Simulation summary

formula, symmetry, method, remark, enthalpy of mixing ΔH_mix from the Imm2 end members Hf2MoC2N and Ti2MoC2N [meV/atom]
HfTi3Mo2C4N2, C2, r²SCAN+SOC, doubtful: it includes the strain energy of another functional's geometry, 6.644